formula, space group, case, method, remark, result
bixbyite In2O3, Ia-3, "Hf on In's site next to Mg on In's site, charge 0, on the In site with 6 O at 2.13 to 2.23 Å and the In site with 6 O at 2.18 Å, atom: O with 1 Hf at 2.12 Å, 2 In at 2.13 to 2.21 Å and 1 Mg at 2.20 Å, 2.1 Å from the defect", r2SCAN, -, Bader charge of O (ground state) -1.36 e; change in the Bader charge of O (from the perfect crystal) -0.07 e
"amorphous mixed oxide of indium, gallium and zinc in the atomic proportions 2:3:1", -, "Ga atom (neighbours O at 1.84, 1.85 and 1.89 Å; H at 1.55 Å; nearest metal Ga at 3.00 Å; 1.55 Å from the defect) at an O vacancy holding two H (charge 0; as two H on metals; the missing O was bonded to 1 In and 2 Ga; nearest metals In at 1.9 Å, Ga at 2.0 Å, Ga at 2.5 Å, Ga at 3.2 Å and Ga at 3.6 Å)", r2SCAN, such values missed their lab check; a learned potential made the glass; includes a lasting rearrangement of the glass, quadrupole coupling C_Q of ⁷¹Ga -19.2 MHz; field-gradient asymmetry η 0.26
the reaction Mo(cyclo[CCHCHCHCHCH])* → Mo* + cyclo[CCHCHCHCHCH]* on Mo(321) precovered with 7.2 C per nm², -, 1.11 nm² cell, r²SCAN+rVV10//rev-vdW-DF2, "this method puts whole depositions too far uphill; the surface itself rearranges; the layer rearranges into a higher form than its reference, and a lower one may exist", reaction energy (each species adsorbed separately) 0.03 eV
amorphous Si3N4 with 4.3 F and 4.3 NH per nm², -, "etch step ClF3(g) → ClF2 (on a further N) + F (on the site's own Si), with none of the surface's bonds parted (the first reaction of ClF3 near the Si-N back bond of (*N)SiF3; once the site has reacted with 2 HF), at a site with one Si that starts bonded to F at 1.57, F at 1.58, F at 1.58 and N at 1.67 Å, 1.16 nm² cell", r²SCAN+rVV10, "its edge-sharing tetrahedra may be unusually reactive; one patch of a glass that a learned potential made; one site of one small amorphous model; the product is barely a minimum; the surface is metastable, as it has a lower form", zero-point correction to the reaction energy (from the separated reactants to the product) 0.02 eV
diamond cubic Si, Fd-3m, "Ga on Si's site next to Pt on Si's site, charge 0, spin 1/2, about Cs symmetry, nucleus: Si with 3 Si at 2.34 to 2.36 Å and 1 Ga at 2.39 Å, 4.01 Å from the atom with the most spin", DD-PBE0 on HSE06 geometries, -, net spin on the atom (in its Voronoi cell) 0.041 electrons
Sn substituting for one Si atom at a depth of 5.0 Å in Si/Ti-terminated TiSi(210), -, axis convention b < c < a, rev-vdW-DF2, this method missed its lab check on pure metals, "substitution energy (Sn taken from solid α-Sn, Si returned to solid Si) 1.89 eV"
amorphous In-Zn-O with In:Zn = 2:1, -, "In atom (bonded to 5 O at 2.04 to 2.18 Å), pristine structure from quench run 4", LAK on r²SCAN geometries, "such values missed their lab check, which had only other elements; a learned potential made the glass", quadrupole coupling C_Q of ¹¹⁵In 279 MHz
"Ge(100)-(2×1), with one Cl on each dimer atom", -, "etch step (*Ge)GeCl3 + Br(g) → *Ge• + GeBrCl3(g) (Br• breaking the last Ge-Ge back bond; once the site has reacted with 2 Cl2), 1.28 nm² cell", HSE06-D3(BJ)//r²SCAN+rVV10, this method missed its lab check on barriers; includes the strain of a crowded layer; semilocal DFT tends to lower or remove radicals' barriers, activation barrier (from the adsorbed state) 0.56 eV; reverse barrier (from the adsorbed products) 3.28 eV
Si2N2O, "Cmc2_1, No. 36", "Ge_Si, net magnetization 1 μB (q = -1), 0 μB (q = -2)", DD-r²SCAN, one charge is never the lowest (negative U); it has rearranged away from the named sites; the same atoms are lower as another defect; one vibration describes it poorly; such values missed their lab check, "Huang Rhys factor (charge -1, from the geometry of charge -2) 65; effective phonon energy (charge -1, along the -1/-2 configuration coordinate) 33 meV; Huang Rhys factor (charge -2, from the geometry of charge -1) 77; effective phonon energy (charge -2, along the -1/-2 configuration coordinate) 26 meV; emission width at 0 K (hole capture at charge -2) 0.52 eV"
zircon-type ZrSiO4, -, "F_O, M_tot = 1 μ_B at q = 0, M_tot = 0 μ_B at q = -1, metastable state at q = 0", r2SCAN, one charge is never the lowest (negative U); such values missed their lab check, emission width at 0 K (hole capture at charge -1) 0.73 eV
"GaN(10-10), with one NH2 on each top Ga and one H on each top N, after replacing 6.1 NH2 per nm² by F", -, 0.99 nm² cell, rev-vdW-DF2//r²SCAN+rVV10, -, shift of the vacuum level from the unmodified surface (against the potential deep in the slab) 2.57 eV
Ir3Li, "Imm2, No. 44", "(101) surface orientation, in-plane transport direction orthogonal to [11-1], no grain boundaries, purely diffuse surface scattering", r²SCAN + a Boltzmann size-effect model, not checked against measurements; its bulk resistivity comes from a calculation that missed its lab check, thin-film resistivity at 295 K (5 nm thick) 26.3 μΩ cm; thin-film resistivity at 295 K (10 nm thick) 22.0 μΩ cm; thin-film resistivity at 295 K (20 nm thick) 19.6 μΩ cm
CaF2, "Fm-3m, No. 225", "F_i–O_F center, 0 charge state, C_3v configuration", r2SCAN, "the ground state's spin is unsure; the defect has a further local mode, which wasn't calculated", bond length O-F (at the defect) 1.478 Å; net spin moment 0 μB
"amorphous mixed oxide of indium, gallium and zinc in the atomic proportions 4:1:1", -, "O atom (bonded to 2 In and 1 Ga; to 3 In without the defect; 3.26 Å from the defect) at interstitial H (charge +1; as a hydroxyl; nearest metals Ga at 2.7 Å, Ga at 2.7 Å, In at 2.8 Å, In at 2.8 Å and In at 3.0 Å)", HSE06 on r²SCAN geometries, "such values missed their lab check; a learned potential made the glass; the sign means little, as η is near 1", quadrupole coupling C_Q of ¹⁷O 3.10 MHz
bixbyite Y2O3, -, "O_i–Hf_Y center, charge 0, spin 1/2, on the Y site with 6 O at a mean 2.28 Å, about C1 symmetry, nucleus: Y with 6 O at 2.25 to 2.30 Å, 4.15 Å from the atom with the most spin", PBEsol on HSE06 geometries, this charge is never the stable one; the isotropic part lacks core polarization, isotropic ⁸⁹Y hyperfine coupling a -3.28 MHz; axial ⁸⁹Y hyperfine coupling b (A∥ = a + 2b) -1.75 MHz
pristine Co(0001), -, "N atom (bonded to N, and to Co of the surface) of intact adsorbed N2, adsorbed at an areal density of 1.19/nm²", r²SCAN+rVV10, -, bond length N-N 1.11 Å; bond length N-Co (to the surface) 1.84 Å; height above the adsorbate-free surface's top heavy atom 2.0 Å
amorphous-phase Ga2O3, -, "O atom (bonded to 3 Ga; 3.58 Å from the defect) at an O vacancy (charge +2; the missing O was bonded to 3 Ga; nearest metals Ga at 1.7 Å, Ga at 2.1 Å, Ga at 2.8 Å, Ga at 3.1 Å and Ga at 3.6 Å)", HSE06 on r²SCAN geometries, such values missed their lab check; a learned potential made the glass; includes a lasting rearrangement of the glass, quadrupole coupling C_Q of ¹⁷O 6.06 MHz
gaseous SiCl(NHMe), -, name: chloro(methylamido)silicon, G0W0@ωB97X-D3(BJ)//ωB97X-D3(BJ), -, "binding energy of occupied level 7 (counted from the highest, with levels of like energy grouped) 15.6 eV; binding energy of occupied level 8 (counted from the highest, with levels of like energy grouped) 16.2 eV; binding energy of occupied level 9 (counted from the highest, with levels of like energy grouped) 17.9 eV"
ZrO2, "P4_2/nmc, No. 137", "decohesion between adjacent (101) planes, tetragonal structure, cut between atomic planes 1.17 Å apart, O-terminated on both sides, reconstructed in a 3.60 × 12.70 Å cell", r²SCAN+rVV10 on r²SCAN geometries, not checked against measurements, "relaxed work of separation (both faces together, for the lowest structure found in r2SCAN) 2.93 J/m²"
"initially bare Cu(111), then modified (added F: 6.1 per nm²)", -, "recoil ejection of F from the surface, kick along the outward normal to the F atom, which has 3 F-Cu bonds to the surface and is outermost, 0.66 nm² cell at 0 K, one trajectory after a recoil of 4.32 eV", r²SCAN molecular dynamics, -, greatest force pulling the F back 2.62 eV/Å; rise of the F at the greatest force 0.71 Å; angle of its flight from the normal (as the F comes clear) 0 degrees; kinetic energy of its lateral motion (as the F comes clear) 0.00 eV; kinetic energy of the slab (as the F comes clear) 0.08 eV; largest displacement in the slab (as the F comes clear) 0.13 Å
an α-In2Se3-type monolayer of GaInTe3 (Te-Ga-Te-In-Te from the bottom), -, "the polar form is the one with its fourfold metal below, in a form that is polar, but stacked as AbBaC, on its own relaxed lattice", LDA, "not checked against measurements; the gap closes away from the polar form, so it's sensitive to the k-mesh", energy relative to the polar form 16.64 meV per 5-atom cell
N diffusion along the coincidence interface of Rh(111) with Si-terminated 3C-SiC(111), -, "matched at 4:3 surface cells, rotated by 30°, SiC strained by 0.7% and 0.7%", RPBE, the same calculation in r2SCAN missed its lab check; an idealized interface, segregation energy from its most stable site in bulk Rh (negative if bound) -0.94 eV
"aminated monoclinic HfO2(001), with 3.8 bridging NH2 and 3.8 bridging OH per nm²", -, "C atom (bonded to 3 H and N; one of 8 alike) of intact adsorbed Hf(NMe2)4, coverage 0.95 per nm²", r²SCAN+rVV10, "the surface is metastable, as it has a lower form; at best metastable, as a reacted form is lower", shortest bond length C-H 1.09 Å; longest bond length C-H 1.10 Å; bond length C-N 1.46 Å; height above the adsorbate-free surface's top heavy atom 2.4 Å
the gas-phase dissociation TeMePh⁻ (in loosely held pieces) → TeMe + Ph⁻, -, -, ωB97M-V//ωB97X-D3(BJ), not checked against measurements; the ion is at best metastable, dissociation energy at 0 K 1.51 eV